{"formula": "interstitial oxygen in amorphous InGaZnO₄ quenched at 270 K/ps", "case": "averaged over sites", "xc": "HSE06 (relaxed in HSE06)", "remark": "a learned potential made the glass; not checked against measurements; it may sooner change its charge at most sites; a lower hop is often missed", "lowest single-hop barrier (charge 0, the O-O bond passes to another pair of O) [eV]": 1.43}
{"formula": "O₂ molecule at an interstitial site in amorphous InGaZnO with an In:Ga:Zn ratio of 4:1:1", "case": "mean over sites beside voids", "xc": "HSE06 (relaxed in HSE06)", "remark": "a learned potential made the glass; not checked against measurements; it may sooner change its charge at most sites; a lower hop is often missed; one hop doesn't show how mobile it is; the sites that gave a value needn't be typical", "minimum energy barrier for one O₂ hop to another site at charge 0 [eV]": 1.72}